DFT results

Formula; Space group; Theory; Shear modulus of elasticity [GPa]; Young modulus [GPa]
ScZnGaGe; Pmmm; r²SCAN; 34.7; 91.7
Ag2BeSiO4; Pc; r²SCAN; 44; 118
Zn3CoS4; P-43m; r2SCAN+rVV10; 35; 91
GaVO4; Pc; r²SCAN; 11; 20